DFT results

(TiO2)0.471(ZnO)0.325(BaO)0.157(Ta2O5)0.047 glass by r²SCAN+rVV10 (remark: a learned potential made the glass; this method failed its lab check; its conductivities tend to be low) => Allen-Feldman thermal conductivity (600 K) 0.908 W/(m K)
B47N41H12 glass (at.%, mass density 2.816 g cm⁻³) by r²SCAN+rVV10 (remark: a learned potential made the glass; the glass is under strong stress; this method failed its lab check; its conductivities tend to be low) => Allen-Feldman thermal conductivity (100 K) 0.445 W/(m K), Allen-Feldman thermal conductivity (150 K) 0.839 W/(m K), Allen-Feldman thermal conductivity (200 K) 1.23 W/(m K), Allen-Feldman thermal conductivity (250 K) 1.59 W/(m K), Allen-Feldman thermal conductivity (400 K) 2.33 W/(m K), Allen-Feldman thermal conductivity (500 K) 2.63 W/(m K)
(HfO2)0.691(SiO2)0.278(Al2O3)0.031 glass by r²SCAN+rVV10 (remark: a learned potential made the glass; this method failed its lab check; its conductivities tend to be low) => Allen-Feldman thermal conductivity (100 K) 0.351 W/(m K), Allen-Feldman thermal conductivity (150 K) 0.482 W/(m K), Allen-Feldman thermal conductivity (200 K) 0.582 W/(m K), Allen-Feldman thermal conductivity (250 K) 0.656 W/(m K), Allen-Feldman thermal conductivity (400 K) 0.783 W/(m K), Allen-Feldman thermal conductivity (500 K) 0.824 W/(m K)
(In2O3)0.479(Ga2O3)0.202(SnO2)0.319 glass by r²SCAN+rVV10 (remark: a learned potential made the glass; this method failed its lab check; its conductivities tend to be low) => Allen-Feldman thermal conductivity (600 K) 0.918 W/(m K)
(SiO2)0.788(La2O3)0.182(B2O3)0.03 glass by r²SCAN+rVV10 (remark: a learned potential made the glass; this method failed its lab check; its conductivities tend to be low) => Allen-Feldman thermal conductivity (100 K) 0.334 W/(m K), Allen-Feldman thermal conductivity (150 K) 0.445 W/(m K), Allen-Feldman thermal conductivity (200 K) 0.523 W/(m K), Allen-Feldman thermal conductivity (250 K) 0.580 W/(m K), Allen-Feldman thermal conductivity (400 K) 0.684 W/(m K), Allen-Feldman thermal conductivity (500 K) 0.723 W/(m K)
amorphous Sn71Ga29 oxide by r²SCAN+rVV10 (remark: a learned potential made the glass; this method failed its lab check; its conductivities tend to be low) => Allen-Feldman thermal conductivity (600 K) 0.940 W/(m K)
amorphous Sn65In21Zn14 oxide by r²SCAN+rVV10 (remark: a learned potential made the glass; this method failed its lab check; its conductivities tend to be low) => Allen-Feldman thermal conductivity (100 K) 0.433 W/(m K), Allen-Feldman thermal conductivity (150 K) 0.575 W/(m K), Allen-Feldman thermal conductivity (200 K) 0.674 W/(m K), Allen-Feldman thermal conductivity (250 K) 0.744 W/(m K), Allen-Feldman thermal conductivity (400 K) 0.853 W/(m K), Allen-Feldman thermal conductivity (500 K) 0.886 W/(m K)
Si0.89Ca0.11O1.216N0.45 glass by r²SCAN+rVV10 (remark: a learned potential made the glass; this method failed its lab check; its conductivities tend to be low) => Allen-Feldman thermal conductivity (600 K) 1.17 W/(m K)
amorphous Ge8Te78Se14 by r²SCAN+rVV10 (remark: a learned potential made the glass; this method failed its lab check; its conductivities tend to be low) => Allen-Feldman thermal conductivity (100 K) 0.132 W/(m K), Allen-Feldman thermal conductivity (150 K) 0.136 W/(m K), Allen-Feldman thermal conductivity (200 K) 0.138 W/(m K), Allen-Feldman thermal conductivity (250 K) 0.139 W/(m K), Allen-Feldman thermal conductivity (400 K) 0.140 W/(m K), Allen-Feldman thermal conductivity (500 K) 0.140 W/(m K)
Si30Te70 glass (at.%) by r²SCAN+rVV10 (remark: a learned potential made the glass; this method failed its lab check; its conductivities tend to be low) => Allen-Feldman thermal conductivity (100 K) 0.0993 W/(m K), Allen-Feldman thermal conductivity (150 K) 0.105 W/(m K), Allen-Feldman thermal conductivity (200 K) 0.108 W/(m K), Allen-Feldman thermal conductivity (250 K) 0.110 W/(m K), Allen-Feldman thermal conductivity (400 K) 0.112 W/(m K), Allen-Feldman thermal conductivity (500 K) 0.113 W/(m K)
amorphous Al55Ti30Y15 oxide by r²SCAN+rVV10 (remark: a learned potential made the glass; this method failed its lab check; its conductivities tend to be low) => Allen-Feldman thermal conductivity (100 K) 0.507 W/(m K), Allen-Feldman thermal conductivity (150 K) 0.764 W/(m K), Allen-Feldman thermal conductivity (200 K) 0.956 W/(m K), Allen-Feldman thermal conductivity (250 K) 1.10 W/(m K), Allen-Feldman thermal conductivity (400 K) 1.33 W/(m K), Allen-Feldman thermal conductivity (500 K) 1.41 W/(m K)
(TiO2)0.73(PbO)0.27 glass by r²SCAN+rVV10 (remark: a learned potential made the glass; this method failed its lab check; its conductivities tend to be low) => Allen-Feldman thermal conductivity (600 K) 1.00 W/(m K)
Ge12Si30Te58 glass by r²SCAN+rVV10 (remark: a learned potential made the glass; this method failed its lab check; its conductivities tend to be low) => Allen-Feldman thermal conductivity (100 K) 0.116 W/(m K), Allen-Feldman thermal conductivity (150 K) 0.122 W/(m K), Allen-Feldman thermal conductivity (200 K) 0.125 W/(m K), Allen-Feldman thermal conductivity (250 K) 0.126 W/(m K), Allen-Feldman thermal conductivity (400 K) 0.128 W/(m K), Allen-Feldman thermal conductivity (500 K) 0.129 W/(m K)
(HfO2)0.75(Ta2O5)0.181(Al2O3)0.069 glass by r²SCAN+rVV10 (remark: a learned potential made the glass; this method failed its lab check; its conductivities tend to be low) => Allen-Feldman thermal conductivity (100 K) 0.378 W/(m K), Allen-Feldman thermal conductivity (150 K) 0.522 W/(m K), Allen-Feldman thermal conductivity (200 K) 0.634 W/(m K), Allen-Feldman thermal conductivity (250 K) 0.718 W/(m K), Allen-Feldman thermal conductivity (400 K) 0.859 W/(m K), Allen-Feldman thermal conductivity (500 K) 0.905 W/(m K)
B28C72 glass (mass density 2.901 g cm⁻³) by r²SCAN+rVV10 (remark: a learned potential made the glass; this method failed its lab check; its conductivities tend to be low) => Allen-Feldman thermal conductivity (100 K) 0.454 W/(m K), Allen-Feldman thermal conductivity (150 K) 0.882 W/(m K), Allen-Feldman thermal conductivity (200 K) 1.32 W/(m K), Allen-Feldman thermal conductivity (250 K) 1.71 W/(m K), Allen-Feldman thermal conductivity (400 K) 2.54 W/(m K), Allen-Feldman thermal conductivity (500 K) 2.85 W/(m K)
(In2O3)0.471(SnO2)0.265(ZnO)0.191(SiO2)0.074 glass by r²SCAN+rVV10 (remark: a learned potential made the glass; this method failed its lab check; its conductivities tend to be low) => Allen-Feldman thermal conductivity (600 K) 0.867 W/(m K)
amorphous Si79P21 oxide by r²SCAN+rVV10 (remark: a learned potential made the glass; this method failed its lab check; its conductivities tend to be low) => Allen-Feldman thermal conductivity (600 K) 1.11 W/(m K)
amorphous Bi13Al8Te79 oxide by r²SCAN+rVV10 (remark: a learned potential made the glass; this method failed its lab check; its conductivities tend to be low) => Allen-Feldman thermal conductivity (600 K) 0.574 W/(m K)
amorphous Y2Hf2O7 by r²SCAN+rVV10 (remark: a learned potential made the glass; this method failed its lab check; its conductivities tend to be low) => Allen-Feldman thermal conductivity (100 K) 0.428 W/(m K), Allen-Feldman thermal conductivity (150 K) 0.586 W/(m K), Allen-Feldman thermal conductivity (200 K) 0.699 W/(m K), Allen-Feldman thermal conductivity (250 K) 0.777 W/(m K), Allen-Feldman thermal conductivity (400 K) 0.897 W/(m K), Allen-Feldman thermal conductivity (500 K) 0.932 W/(m K)
Ge9As15Te56S20 glass by r²SCAN+rVV10 (remark: a learned potential made the glass; this method failed its lab check; its conductivities tend to be low) => Allen-Feldman thermal conductivity (100 K) 0.122 W/(m K), Allen-Feldman thermal conductivity (150 K) 0.127 W/(m K), Allen-Feldman thermal conductivity (200 K) 0.128 W/(m K), Allen-Feldman thermal conductivity (250 K) 0.129 W/(m K), Allen-Feldman thermal conductivity (400 K) 0.130 W/(m K), Allen-Feldman thermal conductivity (500 K) 0.131 W/(m K)
Si51H49 glass (at.%, mass density 1.760 g cm⁻³) by r²SCAN+rVV10 (remark: a learned potential made the glass; this method failed its lab check; its conductivities tend to be low) => Allen-Feldman thermal conductivity (100 K) 0.278 W/(m K), Allen-Feldman thermal conductivity (150 K) 0.345 W/(m K), Allen-Feldman thermal conductivity (200 K) 0.390 W/(m K), Allen-Feldman thermal conductivity (250 K) 0.422 W/(m K), Allen-Feldman thermal conductivity (400 K) 0.473 W/(m K), Allen-Feldman thermal conductivity (500 K) 0.489 W/(m K)
Ga13Si7Sb50S30 glass by r²SCAN+rVV10 (remark: a learned potential made the glass; the alloy has partly unmixed; this method failed its lab check; its conductivities tend to be low) => Allen-Feldman thermal conductivity (100 K) 0.143 W/(m K), Allen-Feldman thermal conductivity (150 K) 0.152 W/(m K), Allen-Feldman thermal conductivity (200 K) 0.156 W/(m K), Allen-Feldman thermal conductivity (250 K) 0.158 W/(m K), Allen-Feldman thermal conductivity (400 K) 0.160 W/(m K), Allen-Feldman thermal conductivity (500 K) 0.161 W/(m K)
amorphous Hf57Sr43 oxide by r²SCAN+rVV10 (remark: a learned potential made the glass; this method failed its lab check; its conductivities tend to be low) => Allen-Feldman thermal conductivity (100 K) 0.379 W/(m K), Allen-Feldman thermal conductivity (150 K) 0.494 W/(m K), Allen-Feldman thermal conductivity (200 K) 0.574 W/(m K), Allen-Feldman thermal conductivity (250 K) 0.630 W/(m K), Allen-Feldman thermal conductivity (400 K) 0.715 W/(m K), Allen-Feldman thermal conductivity (500 K) 0.740 W/(m K)
(Ta2O5)0.37(HfO2)0.342(ZrO2)0.288 glass by r²SCAN+rVV10 (remark: a learned potential made the glass; this method failed its lab check; its conductivities tend to be low) => Allen-Feldman thermal conductivity (600 K) 0.902 W/(m K)